P42/nmc HfO2(001) on F-43m VFeSb(100) by r2SCAN+rVV10 with HSE06 band edges -> valence band lineup (HfO2 measured from VFeSb) -3.84 eV, conduction band lineup (HfO2 measured from VFeSb) 1.02 eV